Simulation summary

With r2SCAN-D4//ωB97X-D3(BJ), we obtain for the gas-phase ion-pair formation e⁻ + acnac → CH3C(O)CHC(CH3)NCH2⁺ + H⁻ + e⁻ (parent molecule: the neutral radical of the 4-methylamino-3-penten-2-onato ligand) (remark: not checked against measurements) a thermochemical threshold at 0 K of 9.22 eV.
Calculations on the gas-phase dissociative ionization e⁻ + AlEt → Al + C2H5⁺ + 2 e⁻ with B2GP-PLYP-D3(BJ)//ωB97X-D3(BJ) (remark: not checked against measurements) yield a thermochemical threshold at 0 K of 10.79 eV.
With B2GP-PLYP-D3(BJ)//ωB97X-D3(BJ), we obtain for the electron-impact fragmentation of VF5 gas into the cation VF4⁺ and the atomic anion F⁻ (remark: not checked against measurements) a thermochemical threshold at 0 K of 9.69 eV.
Calculations on the gas-phase ion-pair formation e⁻ + SiH2MeCl → SiH2Me⁺ + Cl⁻ + e⁻ with PBE0-D3(BJ)//ωB97X-D3(BJ) (remark: not checked against measurements) yield a thermochemical threshold at 0 K of 8.61 eV.